First-principles data

- LaCo4B [P6/mmm], (10-10) facet, top layer half a layer of La2Co2, then CoB: r2SCAN avg. surface energy γ_s 1.66 J/m², azimuthally averaged mean surface stress (tensile > 0) 2.1 N/m
- Ti2FeRhSb2 [R3m], (10-11) facet, top layer half a layer of Rh, then Sb and, on the other side, top layer half a layer of Rh, then Ti: r2SCAN avg. surface energy γ_s 1.82 J/m², azimuthally averaged mean surface stress (tensile > 0) 1.4 N/m
- SrMg2InGe [I4mm], (001) surface, ending in Sr over Ge and, on the other side, ending in In over 2 Mg: r2SCAN avg. surface energy γ_s 0.94 J/m², azimuthally averaged mean surface stress (tensile > 0) 1.1 N/m
- Hf2TiIr2In3 [Amm2], (010) facet, top layer TiIn, then In and, on the other side, top layer In, then Ir: r2SCAN avg. surface energy γ_s 1.52 J/m², azimuthally averaged mean surface stress (tensile > 0) 1.1 N/m
- Hf3Zr5N8 [R-3m], (01-12) surface, ending in HfZr3N4 over Hf2Zr2N4 and, on the other side, ending in Hf2Zr2N4 over HfZr3N4: r2SCAN avg. surface energy γ_s 1.62 J/m², azimuthally averaged mean surface stress (tensile > 0) 3.5 N/m
- orthorhombic lithium vanadium oxyphosphate, (100) facet, top layer O, then O, 2 Li and O and, on the other side, top layer O, then O2P: r2SCAN+U avg. surface energy γ_s 1.06 J/m², E − E_VBM of occupied surface states 0.25 eV, E_CBM − E_SS (lowest unoccupied surface state) 0.42 eV, azimuthally averaged mean surface stress (tensile > 0) 1.8 N/m
- La3Co2Zn2 [C2/m], (100) facet, top layer half a layer of La, then half a layer of Co and Co and, on the other side, top layer half a layer of Co, then half a layer of La and Zn: r2SCAN avg. surface energy γ_s 1.13 J/m², azimuthally averaged mean surface stress (tensile > 0) 1.0 N/m
- MnPd7 [Cmmm], (110) facet, top layer Pd, then Pd, Pd and Mn and, on the other side, top layer Pd, then Pd, Pd, Pd and Mn: r2SCAN avg. surface energy γ_s 1.83 J/m², azimuthally averaged mean surface stress (tensile > 0) 1.6 N/m
- LaAu3Si [I4mm], (112) surface, ending in Au over LaAu2 and, on the other side, ending in Si over LaAu2: r2SCAN avg. surface energy γ_s 0.94 J/m², azimuthally averaged mean surface stress (tensile > 0) 1.3 N/m
- Sc2AuZn [P4/mmm], (110) facet, top layer AuZn, then 2 Sc and, on the other side, top layer 2 Sc, then AuZn: r2SCAN avg. surface energy γ_s 1.67 J/m², azimuthally averaged mean surface stress (tensile > 0) 0.6 N/m
- Cu3AsSe3S [Cm], (001) surface, ending in CuAs over SeS and, on the other side, ending in 2 Se over 2 Cu: r2SCAN avg. surface energy γ_s 0.47 J/m², azimuthally averaged mean surface stress (tensile > 0) 0.9 N/m
- Ag2MnAlSe4 [I-4], (101) facet, top layer Se, then Mn and, on the other side, top layer Ag, then Se: r2SCAN+rVV10 avg. surface energy γ_s 0.53 J/m², azimuthally averaged mean surface stress (tensile > 0) 0.1 N/m
- Sr6Nb7O21 [R-3], (21-31) facet, top layer Sr6O7, then Nb7O14 and, on the other side, top layer Nb7O14, then Sr6O7: r2SCAN avg. surface energy γ_s 1.20 J/m², azimuthally averaged mean surface stress (tensile > 0) 1.3 N/m
- Sr8AuN4 [R-3m], (10-11) facet, top layer 2 Sr, then AuN2 and, on the other side, top layer 2 Sr, then 2 N: r2SCAN+rVV10 avg. surface energy γ_s 0.77 J/m², azimuthally averaged mean surface stress (tensile > 0) 1.0 N/m
- LaYV2O8 [I-4m2], (110) facet, top layer 2 O, then YV and, on the other side, top layer 2 O, then LaV: r2SCAN avg. surface energy γ_s 0.81 J/m², E − E_VBM of occupied surface states 0.45 eV, azimuthally averaged mean surface stress (tensile > 0) 1.5 N/m
- Nb4FeP [P4/mcc], (001) surface, ending in FeP over 4 Nb and, on the other side, ending in 4 Nb over FeP: r2SCAN avg. surface energy γ_s 2.30 J/m², azimuthally averaged mean surface stress (tensile > 0) 2.1 N/m
- Pd5CdP [P4/mmm], (100) facet, top layer Pd3P, then Pd2Cd and, on the other side, top layer Pd2Cd, then Pd3P: r2SCAN avg. surface energy γ_s 1.48 J/m², azimuthally averaged mean surface stress (tensile > 0) 1.9 N/m
- Sr2PdAl [R3m], (0001) surface, ending in Sr over PdAl: r2SCAN+rVV10 avg. surface energy γ_s 0.35 J/m², cleavage energy E_cl 43.2 meV Å⁻², azimuthally averaged mean surface stress (tensile > 0) -0.6 N/m
- half-Heusler DyPtSb, (100) facet, top layer Pt, then DySb and, on the other side, top layer DySb, then Pt: r2SCAN avg. surface energy γ_s 1.30 J/m², azimuthally averaged mean surface stress (tensile > 0) 0.1 N/m
- dizirconium silicide [I4/mcm], (110) facet, top layer Zr, then 2 Si and, on the other side, top layer 2 Zr, then Zr: r2SCAN avg. surface energy γ_s 2.32 J/m², azimuthally averaged mean surface stress (tensile > 0) 1.9 N/m
- Mg2CrRh5B2 [P4/mbm], (100) facet, top layer Mg, then Rh and, on the other side, top layer B, then Rh: r2SCAN avg. surface energy γ_s 2.08 J/m², azimuthally averaged mean surface stress (tensile > 0) 0.4 N/m
- Zr3TiN [C2/m], (110) surface, ending in N over Ti and, on the other side, ending in Zr over Zr, Zr and Zr: r2SCAN avg. surface energy γ_s 1.95 J/m², azimuthally averaged mean surface stress (tensile > 0) 1.3 N/m
- Y4Ni3Cu [Pmm2], (011) facet, top layer Y, then Cu and, on the other side, top layer Y, then Ni, Ni, Y and Y: r2SCAN avg. surface energy γ_s 1.49 J/m², azimuthally averaged mean surface stress (tensile > 0) 0.3 N/m
- niobium monoarsenide [P-6m2], (10-11) facet, top layer As, then Nb and, on the other side, top layer Nb, then As: r2SCAN avg. surface energy γ_s 1.92 J/m², azimuthally averaged mean surface stress (tensile > 0) 2.0 N/m
- dithallium tritelluride [C2/c], (100) facet, top layer Te, then Tl and, on the other side, top layer Tl, then Te: r2SCAN+rVV10 avg. surface energy γ_s 0.37 J/m², azimuthally averaged mean surface stress (tensile > 0) 0.3 N/m
- BaRuZn2Ga [P4/mmm], (110) facet, top layer BaRuGa, then 2 Zn and, on the other side, top layer 2 Zn, then BaRuGa: r2SCAN avg. surface energy γ_s 1.07 J/m², azimuthally averaged mean surface stress (tensile > 0) 0.6 N/m
- C10H8Br4CdN2 [P2_1/c], (11-2) facet, top layer HBr (out of HBr2), then N and, on the other side, top layer Br (out of HBr2), then Cd, HBr2 and N: r2SCAN+rVV10 avg. surface energy γ_s 0.20 J/m², azimuthally averaged mean surface stress (tensile > 0) 0.1 N/m
- Sc2MgPd4Al [P4/mmm], (001) facet, top layer half a layer of Pd, then ScAl and, on the other side, top layer half a layer of Pd, then ScMg: r2SCAN avg. surface energy γ_s 1.69 J/m², azimuthally averaged mean surface stress (tensile > 0) 1.5 N/m
- manganese tetraphosphide [Cc], (110) facet, top layer P, then P and MnP and, on the other side, top layer P, then P, P, P and MnP2: r2SCAN avg. surface energy γ_s 1.39 J/m², azimuthally averaged mean surface stress (tensile > 0) 2.2 N/m
- Zr3GaC [Cmcm], (010) facet, top layer 2 Zr, then Zr and, on the other side, top layer 2 Ga, then 2 Zr: r2SCAN avg. surface energy γ_s 2.01 J/m², azimuthally averaged mean surface stress (tensile > 0) 1.0 N/m
- ordered Mg0.5Cd0.25Zn0.25S [I-42m], (101) facet, top layer half a layer of S, then Cd and, on the other side, top layer half a layer of S, then Mg: r2SCAN avg. surface energy γ_s 0.77 J/m², E − E_VBM of occupied surface states 0.23 eV, azimuthally averaged mean surface stress (tensile > 0) 0.2 N/m
- Sm3InS6 [Pnnm], (100) facet, top layer half a layer of S, then S: r2SCAN avg. surface energy γ_s 0.74 J/m², E − E_VBM of occupied surface states 0.33 eV, azimuthally averaged mean surface stress (tensile > 0) 1.6 N/m